DFT results

## SrIn2 intermetallic (P63/mmc)
the RPA on formation and cohesion (on r²SCAN's orbitals) results
remark: from fcc In
RPA-calculated E_form: -0.51 eV atom⁻¹